Tl2HgSnS4 (I-42m)
functional: r2SCAN+rVV10
magnetic moment: 0.00 Bohr magnetons per atom

Cs12K3Au4 (Im-3m)
functional: revTPSS
formation energy from the elements: 0.00 eV per atom

Sc2InO (Cmcm)
functional: DFT (r2SCAN)
mean free path above which phonons carry half of the heat at room temperature (Boltzmann transport, r²SCAN): 25.5 nm
τ_4ph⁻¹/τ_tot⁻¹ for heat-carrying modes (r2SCAN-BTE, T = 300 K): 11.1 %
relative increase in r²SCAN κ_lat at room temperature on removing phonon-isotope scattering: 0.14 %

GeBrF (Pnma), wavelength: 200, thickness: 2000, diameter: 50, bias: 3, gap: HSE06, bands: semilocal
functional: a photodiode's simulation (drift-diffusion, with HSE06's gap and AMSET on r2SCAN's bands)
bandwidth (BW) as a photodiode: 0.54 GHz
QE at 200 nm: 100 %
bandwidth-efficiency product: 0.54 GHz
J_sat: 81.3 A/cm²